Computed values

RPBE//r2SCAN+rVV10 run on otherwise H-covered GaN(0001)-(2×2) N-adatom surface, reaction OH* + H* → H2O(g) (recombinative desorption) at an adatom and the nearest rest atom (N-H and Ga-OH), in-plane supercell area 1.05 nm² (remark: r2SCAN+rVV10 missed its lab check on barriers; other bonds change too; the saddle may be that of another motion) finished: reverse barrier (from the adsorbed products) = 2.44 eV, overall barrier (largest rise from any state to a later one, desorption included) = 2.85 eV
rev-vdW-DF2//r2SCAN+rVV10 run on AlN(10-10), with one NH2 on each top Al and one H on each top N, etch step *Al + *NH2 + HF(g) + NH3(g) → *Al-F + NH3(g) + NH3(g) (HF turning NH2 into NH3, with NH3 as the proton's relay), 0.93 nm² cell (remark: not checked against measurements; a barrierless path may exist; a higher saddle may lie on the way; the saddle covers only a later part of the step; the saddle covers only part of the step) finished: reverse barrier (from the adsorbed products) = 0.36 eV
HSE06-D3(BJ)//r2SCAN+rVV10 with a ωB97M-V cluster correction run on Si(100)-(2×1), with one NH2 and one H on each dimer, and every NH2 on the same side of the row, etch step (*Si)2(*SiH)Si(NH2) + HBr(g) → (*Si)2(*SiH)SiBr + NH3(g) (HBr replacing NH2), 1.18 nm² cell (remark: r2SCAN+rVV10 missed its lab check on barriers; a higher saddle may lie on the way; a lower path may exist; the saddle covers only a later part of the step; the saddle covers only part of the step) finished: reverse barrier (from the adsorbed products) = 0.49 eV
RPBE run on dangling bond on a germanium atom with two Ge and one O nearest neighbors, in the vicinity of the SiO2/Ge(001) interface, 0.6 Å into the Ge from interface 1, total charge 0, reaction: Ge• + HCl → Ge-Cl + H (remark: one path at one site in one model; a route with other bond changes is lower; the released atom ends up bonded, not free; an end point may not be fully relaxed; may include a change elsewhere in the stack; more than one step, with one saddle converged; not checked against measurements) finished: reverse barrier = 0.50 eV
r2SCAN+rVV10 run on regular bond between Si and O near the interface of amorphous SiO2 on β-phase Ga2O3(-201), 1.7 Å into the amorphous SiO2 from interface 1, total charge 0, reaction: Si-O + HF → Si-F + H-O (remark: one path at one site in one model; the bonds that change differ from those named; an end point may not be fully relaxed; the top is that of the reactants' approach, before the bond breaks; not checked against measurements) finished: reverse barrier = 1.84 eV
LC-ωPBE run on near-interface Si dangling bond with three O back-bonds at SiO2/Si(110), 4.3 Å into the amorphous SiO2 from interface 2, total charge 0, reaction: Si• + H2O → Si-OH + H (remark: one path at one site in one model; an end point may not be fully relaxed; the climb out of an intermediate well exceeds this barrier; more than one step, with one saddle converged; not checked against measurements) finished: reverse barrier = 0.90 eV
HSE06-D3(BJ)//r2SCAN+rVV10 run on chlorine-passivated Si0.5Ge0.5(100)-2×1 surface with a single Cl bonded to every dimer atom, etch step (*Ge)SiCl3 + *Ge-Cl → *Ge + *Ge + SiCl4(g) (SiCl4 leaving, with a neighbour's Cl; once the site has reacted with 2 Cl2), at the Si that starts bonded to Cl at 2.07, Cl at 2.07, Cl at 2.08, Cl at 2.68 and Ge at 2.55 Å, whose 2.55 Å bond breaks, 1.22 nm² cell (remark: r2SCAN+rVV10 missed its lab check on barriers; includes the strain of a crowded layer; may include the relief of strain in an etched pit; one random arrangement of the alloy) finished: reverse barrier (from the adsorbed products) = 2.01 eV
RPBE//r2SCAN+rVV10 run on (0001) face of beta-Si3N4 carrying 6.0 NH2 and 6.0 NH groups per square nanometer, etch step (*N)SiF3 + SF4(g) → *N(SF3) + SiF4(g) (SF4 breaking the last Si-N back bond; once the site has reacted with 2 HF; the site also has a dative bond), A_cell = 1.50 nm² (remark: r2SCAN+rVV10 missed its lab check on barriers; a higher saddle may lie on the way; other bonds change too; the reference surface relaxed to a lower form; the saddle covers only a later part of the step; the saddle covers only part of the step) finished: reverse barrier (from the adsorbed products) = 1.36 eV
ωB97M-V//r2SCAN+rVV10 with a CCSD(T) cluster correction run on α-cristobalite SiO2(101) with 4.9 single Si-OH groups per nm², etch step (*NH)3SiF + HF(g) + HF(g) → (*NH)2SiF2 + *NH2 + HF(g) (HF breaking the Si-N back bond, with a second HF as the proton's relay; NH in place of three of the site's O neighbours), 1.63 nm² slab cell (remark: r2SCAN+rVV10 missed its lab check on barriers; a higher saddle may lie on the way; the saddle covers only a later part of the step; the saddle covers only part of the step) finished: reverse barrier (from the adsorbed products) = 0.46 eV
RPBE run on an O vacancy near the interface of amorphous La2O3 on amorphous SiO2, 1.8 Å into the amorphous La2O3 from interface 1, total charge 0, reaction: the O vacancy + H2 → 2 H on its cations (remark: one path at one site in one model; the top is that of the reactants' approach, before the bond breaks; the products have a lower arrangement; a lower spin state wasn't relaxed; not checked against measurements) finished: reverse barrier = 2.41 eV
r2SCAN+rVV10 run on hydroxylated monoclinic ZrO2(-111), with 4.5 bridging OH per nm², reaction O-AlEt2* + H2O → O-AlEt(OH)* + C2H6 (co-reactant's ligand exchange; following O-H* + AlEt3 → O-AlEt2* + C2H6; the grafted Al is bonded to two O of the surface), A_cell = 1.33 nm² (remark: this method missed its lab check on barriers; a higher saddle may lie on the way; a lower path may exist; other bonds change too; the barrier may be largely the molecule's release from another site) finished: reverse barrier (from the adsorbed products) = 2.61 eV
r2SCAN+rVV10 run on H-covered Ge(111) with one adatom bound to each topmost Ge, etch step (*Ge)Ge(OH)3 + HF(g) → *GeH + GeF(OH)3(g) (HF breaking the last Ge-Ge back bond; once the site has reacted with 2 H2O), A_cell = 1.25 nm² (remark: this method missed its lab check on barriers; may include the relief of strain in an etched pit) finished: reverse barrier (from the adsorbed products) = 2.03 eV
HSE06 run on V_O near an interface of HfO2/SiO2/Si(110), 4.8 Å into the amorphous HfO2 from interface 2, the first interface of SiO2 with HfO2, total charge +1, reaction: H in the O vacancy → the vacancy + H on a nearby anion (remark: one path at one site in one model; the products have a lower arrangement; not checked against measurements) finished: reverse barrier = 0.26 eV, reaction energy (final less initial state) = 2.54 eV
HISS run on a Ge dangling bond (backed by three Ge) near the interface of GeO2 on Ge(001), 1.5 Å into the Ge from interface 2, total charge -1, reaction: Ge-H + H in a bond of the channel → bare Ge + H2 (remark: one path at one site in one model; the bonds that change differ from those named; may include a change elsewhere in the stack; the products have a lower arrangement; not checked against measurements) finished: reverse barrier = 1.53 eV, reaction energy (final less initial state) = 0.15 eV
r2SCAN run on AsGaIn≡As• centre near the interface of Al2O3 on As-terminated In0.5Ga0.5As(001), 1.4 Å into the In0.5Ga0.5As from interface 2, the lower As-terminated (001) face of In0.5Ga0.5As against Al2O3, total charge 0, reaction: among the atoms of As-H + HF, a step that breaks As-H, As-H and Al-F and forms As-F and H-H (remark: one path at one site in one model; a more direct path may be much lower; the end is hardly a minimum; the climb out of an intermediate well exceeds this barrier; more than one step, with one saddle converged; not checked against measurements) finished: reverse barrier = 0.01 eV
r2SCAN run on Si₂Ge≡Si• defect at the SiO2/Si0.5Ge0.5(001) interface, Si0.5Ge0.5 pseudomorphic to Si, 0.8 Å into the Si0.5Ge0.5 from interface 2, total charge 0, reaction: Si• + NH3 → Si-NH2 + H (remark: one path at one site in one model; the bonds that change differ from those named; the released atom ends up bonded, not free; not checked against measurements) finished: reverse barrier = 0.88 eV